Calculated properties

Crystal & Space group & Functional & Remark & Result \\
\hline
film of P63/mmc magnesium(0001) on P213 cobalt monosilicide (111) & - & r²SCAN+rVV10 & - & work of separation 2.55 J/m²; shortest distance across 2.52 Å; contact potential -1.24 eV \\
Fm-3m Pt(111) on P21/c Ba2Bi2O5(100) & - & r²SCAN+rVV10 & this method failed a lab check: work of separation & work of separation 1.23 J/m² \\
F-43m ScAuSn(100) on Fm-3m PbS(100) & - & r²SCAN+rVV10 & - & work of separation 0.794 J/m²; shortest distance across 2.44 Å; interface dipole 0.450 eV \\
film of I-42d copper gallium telluride (110) on Cmcm silver copper sulfide (010) & - & r²SCAN+rVV10 & - & work of separation 0.477 J/m²; shortest distance across 2.29 Å; interface dipole -0.535 eV \\
film of I41/amd titanium dioxide (112) on P-4m2 Si3Ge(110) [diamond structure (100)] & - & r²SCAN+rVV10 & - & shortest distance across 1.71 Å; interface dipole 0.396 eV \\
a-Ta0.8Hf0.2O2.4 on a gallium nitride substrate & - & r²SCAN with hybrid band edges & a learned potential made the glass & hole barrier 1.30 eV \\
TiV3C4 & Pm-3m & r2SCAN & - & magnetic moment 0.00 μB/atom \\
Fm-3m NiSi2(110) on R3m InGaZnO4(11-20), fit 2 & - & r²SCAN+rVV10 & - & shortest distance across 1.65 Å; interface dipole 0.626 eV \\